Q: What does HSE06 on r2SCAN geometries give for an O atom (bonded to 1 In, 1 Ga and 1 Zn; 2.65 Å from the defect) at two interstitial H from a split H2 (charge 0; as one H on metal and a hydroxyl; the metals nearest to either H are Zn at 1.6 Å, Ga at 2.4 Å, Zn at 2.5 Å, Ga at 2.6 Å and Zn at 2.7 Å) in reduced-density amorphous InGaZnO₄ (ρ = 5.53 g cm⁻³) (remark: such values missed their lab check; a learned potential made the glass)?
A: The ¹⁷O QCC (C_Q) is -4.62 MHz.

Task: estimate the DFT-r2SCAN result for a Ga atom (bonded to 5 O; to 4 O without the defect; 2.54 Å from the defect) (the higher in coupling of 2 such) at interstitial H (charge -1; as a hydroxyl; nearest metals Ga at 2.4 Å, Zn at 2.4 Å, Ga at 2.5 Å, Ga at 2.5 Å and In at 2.8 Å) in a-In–Ga–Zn–O with cation ratio In:Ga:Zn = 1:4:1 (remark: such values missed their lab check; a learned potential made the glass; metals trap two of the electrons, and in HSE06 such forms are almost never as stable as charge +1).
Answer: nuclear quadrupole coupling constant C_Q of ⁷¹Ga 25.9 MHz and EFG tensor asymmetry 0.77

Q: What does ωB97M-V//ωB97X-D3(BJ) give for the product-side complex on the gas-phase ligand-exchange pathway from WO(CH₃)₃F + Al(CH₃)₃ to WO(CH₃)₄ + Al(CH₃)₂F (singlet) (remark: not checked against measurements)?
A: The enthalpy at 298 K with respect to the infinitely separated reactants is -137.5 kJ mol⁻¹.

Task: estimate the r2SCAN+rVV10 result for the reaction La* + 3 F* + 2 Hacnac(g) → La vacancy + LaF(acnac)2(g) + 2 HF(g) (acnac = 4-iminopent-2-en-2-olate) at a top La atom (originally bonded to 9 F) on (0001) LaF₃ surface (1.33 nm² cell) (remark: this method missed its lab check on which materials etch).
Answer: overall reaction energy, normalized per atom removed 6.50 eV

Task: estimate the r2SCAN+rVV10 result for the reaction 1/2 O2(g) → O(surface) on Rh(111) + 1.3 O/nm² (adsorbed on the bare surface) (0.75 nm² cell) (remark: this method missed its lab check; its electronic state is in doubt; r2SCAN+rVV10's magnetism here may be an artefact).
Answer: cumulative average reaction energy up to this coverage, starting from zero -2.27 eV

Task: estimate the DFT-PBEsol result for ZrO₂ (Pca2₁) doped with Sn at 6.25% of the cation sublattice ((111) film at 0% biaxial strain, one quasi-random Zr30Sn2O64 cell, uniform polarization reversal with oxygen crossing the cation planes, through Pbcm) (remark: the same calculation in r2SCAN+rVV10 missed its lab check; real films switch at far lower fields).
Answer: Ec,int from the path's maximum slope, forward direction 13.9 MV/cm and intrinsic coercive field from max. dE/dP along the path, backward switching 14.3 MV/cm

Q: What does r2SCAN+rVV10//rev-vdW-DF2 give for the reaction Co(tmeda)Cl2* + Si* → Co(tmeda)Cl* + SiCl* on Co/Si-terminated CoSi2(110) (tmeda: tetramethylethylenediamine) (remark: the same calculation in rev-vdW-DF2 missed its lab check)?
A: The E_act vs. separately adsorbed reactants is 0.08 eV.

Q: What does r2SCAN with half a core hole give for an O atom (neighbours Zn at 2.00 Å (which has 4 O), Zn at 2.02 Å (5 O), In at 2.11 Å (6 O), In at 2.19 Å (6 O)) in amorphous In-Zn mixed oxide with a molar In-to-Zn ratio of 2:1 (defect-free, quenched sample 1, 1 eV broadening, energy scale calibrated to ZnO's measured peak) (remark: not checked against measurements; a learned potential made the glass)?
A: The O K-edge XANES peak height (absolute cross section, peak 1 of 3) is 0.88 Mb, the σ_abs at O K-edge peak 2 of 3 is 0.88 Mb and the maximum cross-section of the 3rd of 3 peaks in the O K-edge absorption spectrum is 0.97 Mb.

Task: estimate the PW6B95-D3(BJ)//ωB97X-D3(BJ) result for the gas-phase formation of PH₂SiH₂I and HI from SiH₂I₂ and PH₃ by protonolysis.
Answer: enthalpy of reaction at 298 K 54.5 kJ mol⁻¹

Task: estimate the LAK on r2SCAN geometries result for a Ga atom (bonded to 4 O at 1.83 to 1.86 Å) (the higher in coupling of 2 such) in amorphous Ga-Zn mixed oxide with a molar Ga-to-Zn ratio of 1:5 (defect-free, quenched sample 4) (remark: such values missed their lab check; a learned potential made the glass).
Answer: nuclear quadrupole coupling constant C_Q of ⁷¹Ga -13.4 MHz

Task: estimate the LC-ωPBE-D3(BJ)/SMD//B3LYP-D4 result for aqueous Si–N bond breaking in Si(NHSiH₃)₂(NH₂)–NHSiH₃ (model cluster for silicon nitride) by the HO₂⁻ ion without breaking its O–O bond (3 further explicit waters, etchant at 1 mol/L, associative path) (remark: this method missed its lab check).
Answer: reactant-complex free energy at 25 °C, referenced to the free reactants 5.2 kJ mol⁻¹, Gibbs free energy of the first transition state (Si-O bond formation) relative to the separated reactants at 25 °C 40.0 kJ mol⁻¹, free energy of intermediate 1 (adduct) at 25 °C with respect to the separated reactants 25.6 kJ mol⁻¹, free energy of the hydrogen-transfer transition state TS2 with respect to the isolated reactants at 25 °C 54.3 kJ mol⁻¹, Gibbs energy ΔG of the 2nd intermediate (addition complex) relative to the infinitely separated reactants at 25 °C 51.4 kJ mol⁻¹ and Gibbs energy ΔG of the Si–N bond-breaking transition state TS3 at 25 °C referenced to infinitely separated reactants 57.7 kJ mol⁻¹

Q: What does r2SCAN ΔSCF on r2SCAN+rVV10 geometries give for an O atom (bonded to C; one of 2 alike) of intact adsorbed dicobalt hexacarbonyl tert-butylacetylene on bare C54-TiSi2(001) (coverage 0.64 per nm²) (remark: not checked against measurements; the thin slab distorts; the surface is metastable, as it has a lower form; partly dissociated, with a bond stretched by over 18%)?
A: The initial-state part of the O 1s shift (relative to O bonded to C in gaseous CCTBA, after adding the adsorbate-free surface's work function) is -0.88 eV.

Q: What does TASK on r2SCAN+rVV10 geometries give for 2H-MoTe2 (P63/mmc) with Sb on 6.25% of the Te sites (1.6×10²¹ cm⁻³) (bulk layered crystal, periodic array of neutral dopants, at the undoped r2SCAN+rVV10 lattice, no spin-orbit coupling) (remark: not checked against measurements)?
A: The penetration of the Fermi level into the valence band of the impurity-free host with as many holes in a uniform negative background is 0.234 eV.

Q: What does PBEsol + harmonic transition-state theory on rescaled r2SCAN geometries and vibrations give for Clᵢ migration in hexagonal B₂Ti (space group No. 191) (in the slowest direction, along [001]) (remark: not checked against measurements; the barrier for three-dimensional diffusion is at rougher settings; one hop wasn't confirmed by a DFT saddle, so a barrier may be higher; most of the impurity would be trapped at vacancies, so a measured diffusivity would be lower)?
A: The log10 of the diffusion coefficient in m²/s at 100 °C is -36.7, the log10 of the diffusion coefficient in m²/s at 400 °C is -23.1, the log10 of the diffusion coefficient in m²/s at 800 °C is -16.7, the activation energy for diffusion from the Arrhenius slope at 400 °C is 2.27 eV and the common logarithm of the diffusion frequency factor D₀ in m²/s at 400 °C is -6.1.

Q: What does rev-vdW-DF2 give for an ordered monolayer of the amine C4H11N (R-NH2 → RNH2*, R = butyl) on bare monoclinic ZrO2(001) (2.48 molecules per nm², 2 per cell) (remark: this kind of calculation missed its lab check; includes a rearrangement of the surface)?
A: The SAM thickness (uncoated surface's top atom to molecules' top atom, H atoms excluded) is 3.6 Å.

Task: estimate the DD-RSH-CAM result for an O interstitial defect (Oᵢ) in triclinic ordered GeSe₀.₇₅S₀.₂₅ (space group No. 2) (an ordered alloy) (remark: a further charge may be stable; a lower state may be missing; this method missed its lab check).
Answer: maximum stable charge state, q_max 0.00 e and minimum stable charge state -2 e

Task: estimate the CCSD(T)//ωB97X-D3(BJ) result for the gas-phase ligand exchange RuOF4 + SiCl4 → RuOClF3 + SiCl3F (remark: not checked against measurements; its basis overbinds saddles with such heavy atoms, so the barrier is probably too low).
Answer: enthalpy barrier at 298 K with respect to the free reactants on the singlet potential energy surface 51.4 kJ mol⁻¹

Q: What does HSE06 on r2SCAN geometries give for an O atom (bonded to 3 Ga; 3.82 Å from the defect) at interstitial H (charge -1; as a hydroxyl; nearest metals Ga at 2.4 Å, Zn at 2.5 Å, Zn at 2.5 Å, Ga at 2.6 Å and Ga at 2.7 Å) in amorphous Ga-Zn mixed oxide with a molar Ga-to-Zn ratio of 5:1 (remark: such values missed their lab check; a learned potential made the glass; metals trap two of the electrons; includes a lasting rearrangement of the glass)?
A: The ¹⁷O QCC (C_Q) is 5.51 MHz.

Task: estimate the DFT-HSE06 result for Ga on Hf's site near the interface of amorphous HfO2 on amorphous InGa3Zn2O8 (1.7 Å into the amorphous HfO2 from interface 1, at a site bonded to 5 O) (remark: one site in one model).
Answer: total spin magnetization in charge state 0 1 Bohr magnetons, d_min of the Ga atom (bond to O, q = 0) 1.843 Å, IAO charge on the gallium atom (q = 0) 1.07 e and largest atomic Hirshfeld spin population, on O, charge state 0 0.77 Bohr magnetons

Task: estimate the RPBE result for Zn5 cluster adsorbed on the bare (100) surface of distorted cubic TaN (lowest form found, unreacted with the surface) (remark: the same calculation in r2SCAN+rVV10 missed its lab check; a larger cell may hold a lower, longer shape; a soft, vacancy-free slab, unlike the real crystal).
Answer: cluster binding energy per atom vs. separated adatoms on the surface (positive = bound) 0.27 eV, E_detach (one atom to an isolated adatom) 0.40 eV, formation energy per atom relative to the bulk metal 0.32 eV, Eb/n relative to isolated gas-phase atoms (positive = bound) 0.42 eV and energy required to break up into separate 3- and 2-atom clusters on the surface 0.56 eV

Task: estimate the DFT-HSE06 result for the polar Pca2₁ phase of Hf₀.₅Zr₀.₅O₂ with 18.8 cat.% Tb and compensating vacancies on 4.69% of O sites (stress-free, one quasi-random Hf13Zr13Tb6O61 cell) (remark: not checked against measurements; the polar phase is strongly distorted; a more distorted form of the stress-free polar phase is lower; 4f levels left out).
Answer: theoretical E_gap (counting any defect levels) 5.36 eV

Q: What does r2SCAN with semicore states give for an O atom (bonded to 2 In and 1 Ga at 1.84 to 2.20 Å) in amorphous In-Ga oxide (In:Ga = 2:1) (defect-free, quenched sample 6) (remark: such values missed their lab check; a learned potential made the glass)?
A: The ¹⁷O QCC (C_Q) is 3.58 MHz.

Q: What does DFT-HSE06 give for a Sr atom occupying an Al lattice site (SrAl) in AlN (net spin 2 μB at charge +1 and 1 μB at charge 0) (remark: such values missed their lab check)?
A: The PL FWHM (0 K, electron capture, initial charge +1) is 0.39 eV.

Q: What does DFT-PBEsol give for the band of the bend of OH bonded to two Al and Hf (the lower in wavenumber of 2 such; 2 modes per cell) at the reacting site after the step O-H* + HfBr4 → O-HfBr3* + HBr on hydroxylated α-Al₂O₃(0001) with a bridging OH density of 15.3 nm⁻² (1.4 nm² cell) (remark: not checked against measurements; the product may have lower forms; rough, from few k-points)?
A: The sum of the two in-plane components of the infrared intensity per cell is 720 km/mol.